Computed values

r²SCAN+rVV10//rev-vdW-DF2 run on c-[C(CH(CH₃)₂)CH₂CH₂C(CH₃)CHCH]* → c-[C(CH(CH₃)₂)CHCH₂C(CH₃)CHCH]* + H* on Ru(101̄1) (remark: the same calculation in rev-vdW-DF2 missed its lab check; the top lies below the separated reactants or products) finished: activation energy (E_a) relative to the adsorbed reactant state = -0.03 eV, E_a,app (from the gas-phase reactant) = -3.44 eV
RPBE//rev-vdW-DF2 run on decomposition of surface-bound BHCl₂ to surface-bound BCl₂ and hydrogen adatom on Rh(111) finished: activation energy (E_a) relative to the adsorbed reactant state = 0.06 eV, E_a,app (from the gas-phase reactant) = -0.60 eV